Q: What does r2SCAN give for ThCr4C4 (I4/m)?
A: The incompressibility is 183 GPa.

Q: What does HSE06 give for Sr4HfTi2O10 (P21)?
A: The net magnetic moment μ is 0.00 μB/atom.